Simulation summary

SnTiO3 (space group Amm2), at 10 GPa
functional: DFT (PBEsol)
remark: doubtful
shortest center-to-vertex distance in the Sn coordination polyhedron: 2.206 Å